When the C11b MoSi₂ (112)[11̄0] symmetric tilt GB with Ti on Mo sites (areal solute density 1.22 atoms/nm²) is calculated with RPBE (remark: not checked against measurements), the segregation energy from the same sort of site in bulk MoSi2 (negative if bound) (most stable site) is -0.85 eV.